DFT results

transition-state theory on optB88-vdW//r²SCAN+rVV10 run on β-Si3N4(0001) with 6.0 OH and 6.0 NH per nm², tricarbonyl(2,3-dimethylbutadiene)ruthenium adsorbed, 1.50 nm² cell, gas at 10 Pa (remark: not checked against measurements; the slab has a lower form) finished: log10 θeq of the intact molecule at 250 °C, neglecting reactions = -7.6
HSE06 on r²SCAN geometries run on amorphous oxide with a metal composition of In:Ga:Zn = 1:3:6, Ga atom (bonded to 4 O; 2.73 Å from the defect) at an O vacancy (charge +2; the missing O was bonded to 2 Ga and 1 Zn; nearest metals Ga at 1.8 Å, Zn at 2.0 Å, Ga at 2.7 Å, Zn at 3.0 Å and Zn at 3.5 Å) (remark: such values missed their lab check; a learned potential made the glass; includes a lasting rearrangement of the glass) finished: ⁷¹Ga quadrupolar coupling constant C_Q = 22.4 MHz
r²SCAN+rVV10 run on thiophene adsorbed on bare Ru(0001), intact molecule, surface coverage 0.99 nm^-2 (remark: at best metastable, as a reacted form is lower in r2SCAN+rVV10) finished: shortest bond from adsorbate S to surface Ru = 2.35 Å, shortest bond from adsorbate C to surface Ru = 2.14 Å, largest change in S–C bond distance upon adsorption = 0.096 Å, largest change in C–C bond distance upon adsorption = 0.063 Å
r²SCAN + defect scattering theory run on Mo3Si (Pm-3n, #223), off-center substitutional F at the Mo site (remark: not checked against measurements) finished: Δρ0/c in the dilute limit = 22.3 μΩ cm per at.%
r²SCAN with semicore states run on InGaZnO4 (amorphous), O atom (bonded to 2 In and 2 Ga at 1.87 to 2.45 Å), pristine, quenched model 4 (remark: such values missed their lab check; a learned potential made the glass; the sign means little, as η is near 1) finished: ¹⁷O quadrupole coupling constant (C_Q) = 2.37 MHz
r²SCAN+rVV10 on rescaled rev-vdW-DF2 geometries run on H_Ir in the outermost atomic layer of Ir(111), H sits at the side of the vacancy, whose formation is included (remark: the same calculation in rev-vdW-DF2 missed its lab check on pure metals) finished: substitution energy (H taken from gaseous ½ H2, Ir returned to solid Ir) = 1.04 eV, E_segr from a like site at 4.4 Å depth to this site (negative if exothermic) = -1.03 eV
HSE06 on r²SCAN geometries run on amorphous oxide with a metal composition of In:Ga:Zn = 4:1:1, O atom (bonded to 2 In and 2 Zn; 3.53 Å from the defect) at interstitial H (charge +1; as a hydroxyl; nearest metals In at 2.3 Å, In at 2.6 Å, Zn at 2.6 Å, In at 2.6 Å and In at 2.8 Å) (remark: such values missed their lab check; a learned potential made the glass) finished: ¹⁷O quadrupole coupling constant (C_Q) = -2.73 MHz
B2GP-PLYP-D3(BJ)//ωB97X-D3(BJ) run on dissociation of an isolated GaH3(C2H4) molecule into GaH2(C2H4) and H⁻ upon capture of a free electron (remark: not checked against measurements) finished: thermodynamic threshold (T = 0 K) = 2.40 eV
r²SCAN run on Mn substituting for Ru at the Σ3 (112)[1-10] symmetric tilt grain boundary in RuAl with the CsCl structure, areal solute density 1/0.87 nm⁻² (remark: not checked against measurements; the host has moments that may be an artifact) finished: change in ideal work of separation per segregant atom, Rice-Wang thermodynamic model, segregant at its most favourable site on either fracture surface (negative if embrittling) = -0.82 eV, ΔW_sep per unit area with the solute on its preferred fracture surface, at the most stable site = -0.15 J/m², solute segregation energy to the free surface of RuAl, substitutional bulk reference, most favourable site on either fracture surface (negative favours segregation) = -1.11 eV
HSE06 run on zinc-blende InP (F-43m), vacancy of In, charge 0, spin 1/2, about Cs symmetry, nucleus: In with 3 P at 2.59 to 2.60 Å, with the most spin (remark: a lower, rearranged state exists; the state is in doubt; the isotropic part lacks core polarization) finished: Fermi contact hyperfine parameter a of ¹¹⁵In = 3818 MHz, anisotropic ¹¹⁵In hyperfine interaction constant b (A∥ = a + 2b) = 90.3 MHz
HSE06 ΔSCF on r²SCAN geometries run on monoclinic Ga2O3, Si-vacancy pair (Si_{Ga}–v_{Ga}), charge -2, on the Ga site with 4 O at 1.84 to 1.87 Å, atom: O with 3 Ga at 1.89 to 1.94 Å, 2.0 Å from the defect (remark: such values missed their lab check) finished: O 1s core-level shift relative to the same site in the perfect crystal = -1.98 eV, ΔEB(O 1s) relative to the perfect-crystal O site average = -1.88 eV
B2GP-PLYP-D3(BJ)//ωB97X-D3(BJ) run on gas-phase dissociative electron attachment e⁻ + Si(tBu)Cl3 → SiCl3 + tBu⁻ (remark: not checked against measurements) finished: thermodynamic threshold (T = 0 K) = 3.78 eV
HSE06-D3(BJ)//r²SCAN+rVV10 run on a-HfO2 slab with 6.7 surface OH per nm², HfCl4 adsorbed on a full inhibitor layer of CF3COOH (bound by CF3COOH + OH* → C2O2F3* + H2O; 4.2 per nm²), less one molecule per cell,, surface cell area 1.19 nm² (remark: not checked against measurements; one patch of a glass that a learned potential made) finished: adsorption energy for molecular (undissociated) adsorption, negative if favorable = -0.79 eV
PBE0-D3(BJ) run on the gas-phase reaction MoCp(allyl)(CO)2 + NH3 → MoCp(NH2)(CO)2 + propene finished: imaginary frequency of the transition state (absolute value) = 865 cm^-1, internuclear distance of the partially broken N-H bond in the activated complex = 1.447 Å, internuclear distance of the partially broken Mo-C bond in the activated complex = 3.684 Å, C···H separation in the TS structure for the nascent bond = 1.260 Å, Mo···N separation in the TS structure for the nascent bond = 2.149 Å
HISS run on O vacancy with added S near the amorphous Al2O3/amorphous InGaZn4O7 interface, within non-crystalline Al2O3, 0.2 Å from interface no. 1 (remark: one site in one model; includes a wider rearrangement of the stack; the same calculation in HSE06 missed its lab check) finished: thermodynamic transition level ε(+4/+2) relative to the valence band maximum of amorphous InGaZn4O7 = 1.64 eV
r²SCAN run on amorphous oxide with a metal composition of In:Ga:Zn = 1:1:2, H atom (of a hydroxyl; nearest O at 0.971 and 2.25 Å; its O has Ga at 1.97 Å (which has 5 O), Zn at 2.10 Å (4 O), Zn at 2.21 Å (4 O)) at interstitial H (charge +1; as a hydroxyl; nearest metals Ga at 2.3 Å, Zn at 2.4 Å, Zn at 2.5 Å, Zn at 2.6 Å and In at 3.1 Å) (remark: such values missed their lab check, which had only other elements; a learned potential made the glass) finished: electric quadrupole coupling constant C_Q of the ²H nucleus = 0.290 MHz, asymmetry parameter η of the electric field gradient tensor = 0.04
r²SCAN run on Cl at the Mo/TiN coincidence phase boundary, (110) plane of Mo against the Ti-terminated (111) plane of TiN, one solute per 0.98 nm² of interface, lattice-matched at 14:13 surface cells with a 0.8° twist, mismatch strain of 0.2% and -2.7% taken up by TiN (remark: not checked against measurements; an idealized interface, with no sites tried inside the TiN) finished: ΔE_seg (free surface) for a solute moving from a bulk Mo substitutional site onto the TiN fracture surface, negative if bound = -7.07 eV
r²SCAN with HSE06 band edges run on bixbyite In2O3 (Ia-3, #206), substitutional B on the In site, Wyckoff position 24d, 6 O neighbors, mean distance 2.19 Å, chemical potentials referenced to the elemental phases (Δμi = 0) (remark: not checked against measurements) finished: defect formation energy E^f for a mid-gap Fermi level = 0.55 eV, preferred defect charge q with the electron chemical potential at mid-gap = 0.00 e
HSE06 run on wurtzite Al0.75Sc0.25N with Mg on 12.5% of the cation sites and compensating vacancies on 4.17% of the N sites, single-domain, fully relaxed Al30Sc12Mg6N46 supercell, one special quasi-random structure (remark: the same calculation in r2SCAN+rVV10 missed its lab check) finished: piezoelectric coefficient d33 = 24.4 pm/V, piezoelectric coefficient d31 = -8.4 pm/V, piezoelectric coefficient d15 = -2.4 pm/V, thin-film piezoelectric coefficient d33,f along c, substrate-clamped = 13.92 pm/V
r²SCAN+rVV10 run on W(CO)6 on the bare (010) surface of orthorhombic NiSi (Pnma, b the shortest lattice parameter), intact molecule, surface coverage 0.89 nm^-2 (remark: not checked against measurements; the thin slab distorts; the surface is metastable, as it has a lower form; a bond of the surface opens) finished: E_ads (negative for stable adsorption) = -1.85 eV
LAK on r²SCAN geometries run on amorphous oxide with a metal composition of In:Ga:Zn = 3:1:1, O atom (bonded to 3 In and 1 Zn; 3.04 Å from the defect) at interstitial H (charge -1; as a hydroxyl; nearest metals In at 2.7 Å, In at 2.8 Å, In at 2.9 Å, In at 3.0 Å and Zn at 3.1 Å) (remark: such values missed their lab check; a learned potential made the glass; metals trap two of the electrons, and in HSE06 such forms are almost never as stable as charge +1; includes a lasting rearrangement of the glass) finished: ¹⁷O quadrupole coupling constant (C_Q) = 2.45 MHz
harmonic transition-state theory on RPBE//rev-vdW-DF2 run on chain-C6(ad) → CCCCC(ad) + C(ad) on rhodium (211), chain-C6: a chain of bare carbon atoms finished: log10 k_fwd (s⁻¹) at 200 °C = 1.5, log10 k_fwd (s⁻¹) at 300 °C = 3.5, log10 k_fwd (s⁻¹) at 400 °C = 5.0, log10 of the site-normalized backward rate constant in s⁻¹ at unit coverages, 300 °C = 1.3
PBE0-D3(BJ) run on gaseous HfF2(OH)2 finished: Hf-F internuclear separation (center-ligand) = 1.904 Å, Hf-O internuclear separation (center-ligand) = 1.900 Å, IAO atomic charge at the Hf center = 1.81 e, atoms-in-molecules (AIM) charge of the central Hf atom = 2.77 e
r²SCAN+rVV10 run on AlMe2Cl adsorbed on a free monolayer of h-BN, intact molecule, surface coverage 0.74 nm^-2 finished: energy cost of deforming the surface to its adsorbed geometry = 0.23 eV, energy cost of distorting the adsorbate from its free geometry to its adsorbed geometry = 0.26 eV, interaction term of the adsorption energy, with adsorbate and surface in their deformed geometries = -1.10 eV, change in nonlocal dispersion energy on adsorption = -0.31 eV